We ran r2SCAN on r2SCAN+rVV10 geometries on a surface Si atom (bonded to 3 Co and 3 Si, and to Cl of the adsorbate; level with the adsorbate-free surface's top heavy atom) beside intact adsorbed WCl5 on clean Si-Co-Si trilayer-terminated CoSi₂(111) (coverage 0.91 per nm²) (remark: may be in another magnetic state; at best metastable, as a reacted form is lower) and found that its net Bader charge of the silicon atom in the ground state is 0.95 e and its Bader charge on core-ionised Si, counting the hole's positive charge is 0.01 e.
We ran r2SCAN on the complex formed by vanadium replacing Si and an interstitial H atom in 4H-carborundum (space group P6₃mc) (4H polytype, charge +2, on the Si site with 4 C at 1.88 to 1.89 Å, atom: Si with 4 C at 1.84 to 1.97 Å and 1 V at 2.52 Å, 2.5 Å from the defect) and found that its net Bader charge on Si in the ground state is 2.69 e and its defect-induced change in the Bader charge on silicon is -0.04 e.